{"compound": "ZrTi2C2", "space_group": "R-3m", "method": "r2SCAN", "mass density [g/cm3]": 5.21, "energy relative to the most stable decomposition products [meV per atom]": 96, "E_coh per atom [eV/atom]": 6.86, "D(EF) [per eV per atom]": 0.58}
{"compound": "MgFe2O4", "space_group": "P4122", "method": "r2SCAN", "mass density [g/cm3]": 4.57, "energy relative to the most stable decomposition products [meV per atom]": -25, "E_coh per atom [eV/atom]": 5.28, "observed": "MgFe2O4 (spinel, Fd-3m): density 4.51 g/cm³"}
{"compound": "tetragonal Sr2MgTeO6", "method": "r2SCAN", "mass density [g/cm3]": 5.65, "energy relative to the most stable decomposition products [meV per atom]": -64, "E_coh per atom [eV/atom]": 5.01}
{"compound": "Tl2Hf5N4", "space_group": "R-3m, #166", "method": "r2SCAN", "mass density [g/cm3]": 13.66, "energy relative to the most stable decomposition products [meV per atom]": 111, "E_coh per atom [eV/atom]": 6.33, "D(EF) [per eV per atom]": 0.34}